| Formula | Symmetry | Case | Theory | Computed smallest direct gap from G₀W₀, neglecting the electron–hole interaction [eV] |
|---|---|---|---|---|
| Ga2TeS2 | I4_1md | gap: G0W0 | G₀W₀@r2SCAN | 3.65 |